1. bixbyite In2O3 (space group Ia-3), vacancy of In, charge +1, spin 1, on the In site with 6 O at a mean 2.19 Å, about C1 symmetry, nucleus: In with 6 O at 2.11 to 2.23 Å, 2.18 Å from the atom with the most spin: DD-PBE0 on HSE06 geometries (remark: a lower, rearranged state exists; the state is in doubt) ¹¹⁵In nuclear quadrupole coupling constant 169 MHz, ∫(ρ↑ − ρ↓) dV over the atom's Voronoi cell -0.006 electrons
2. InGaZnO4 (space group P2/m), Hf on In's site next to interstitial O, Ga and Zn ordered in rows, charge +2, spin 1/2, on the In site with 6 O at a mean 2.19 Å, about Cs symmetry, nucleus: In with 6 O at 2.09 to 2.27 Å, 2.98 Å from the atom with the most spin, mean of 2 alike: PBEsol on HSE06 geometries ¹¹⁵In nuclear quadrupole coupling constant 172 MHz, ∫(ρ↑ − ρ↓) dV over the atom's Voronoi cell 0.008 electrons